First-principles data

formula; space group; system; theory; remark; result
TiSHCl; R3m; -; mBJ; -; "hole effective mass mh* harmonically averaged over directions 1.067 m_0; optical transition energy (median) 4.578 eV"
AuKH3; I4/mmm; -; DFT-r2SCAN; -; "hole effective mass mh* harmonically averaged over directions 0.270 m_0; isotropic shear modulus μ (Hill approximation) 13.08 GPa; Young's modulus E in the Hill approximation 31.83 GPa; single-crystal elastic constant C11 33.37 GPa; single-crystal elastic constant C12 10.69 GPa"
LuBaTe2H; P4/mmm; -; TASK; -; hole effective mass mh* harmonically averaged over directions 0.420 m_0
Li5NI2; Immm; at the lattice parameters of Li5NBr2; DFT-PBEsol; doubtful; hole effective mass mh* harmonically averaged over directions 2.311 m_0
InBiTa2O8; I-4; on the lattice of InBiV2O8; DFT-r2SCAN; -; hole effective mass mh* harmonically averaged over directions 2.616 m_0
lanthanum hafnium oxide; P2_1; -; DFT-r2SCAN; doubtful: two programs disagree under PBEsol; hole effective mass mh* harmonically averaged over directions 1.721 m_0
ScBr2I; C2/m; biaxially strained by +1.2% in the (001) plane; DFT (LDA); doubtful; hole effective mass mh* harmonically averaged over directions 0.815 m_0
Al3InP3Sb; Pmm2; -1% uniaxial deformation along [001]; DFT (LDA); -; hole effective mass mh* harmonically averaged over directions 0.244 m_0
scandium trifluoride; P6_3/mmc; at the lattice parameters of YF3; BEEF-vdW; -; hole effective mass mh* harmonically averaged over directions 3.014 m_0
InAl3STe5; Cm; at 1.5 GPa; DFT (LDA); doubtful; hole effective mass mh* harmonically averaged over directions 0.636 m_0
Cd4SnSiO8; P2/m; -; DFT-PBEsol; doubtful; hole effective mass mh* harmonically averaged over directions 4.883 m_0
Sr3AsClBr2; P4/mmm; biaxially strained by -1% in the (001) plane; TASK; -; hole effective mass mh* harmonically averaged over directions 0.503 m_0